Simulation summary

[r2SCAN+rVV10] orthorhombic MoP2(010)/orthorhombic InGaN2(100) [wurtzite (11-20)]: minimum interfacial distance = 1.66 angstrom, dipole-induced potential shift at the interface = 0.02 eV
[r2SCAN+rVV10] tetragonal Ta5Ge3(101)/trigonal SiO2(10-10): minimum interfacial distance = 1.89 angstrom
[r2SCAN+rVV10] P63/mmc Cr2AlC(10-10) on R3m BaTiO3(11-20): minimum interfacial distance = 1.82 angstrom, dipole-induced potential shift at the interface = 0.78 eV
[r2SCAN+rVV10] orthorhombic TiGe2(001)/rhombohedral Bi2Se3(0001): minimum interfacial distance = 2.70 angstrom, dipole-induced potential shift at the interface = -0.38 eV